crystal, symmetry, functional, result
Mg2Pt3O8, P4332, DFT-HSE06, computed smallest direct gap 2.75 eV
Pt8Hg, P-3m1, DFT-r2SCAN, shear modulus of elasticity 51.8 GPa; Young's modulus of elasticity 145 GPa
Ba3Ni2O6, I4/mmm, DFT-r2SCAN, shear modulus of elasticity 51 GPa; Young's modulus of elasticity 131 GPa
MgHgSn2P4, I-4, r2SCAN+rVV10, magnetic moment per atom 0.00 μ_B/atom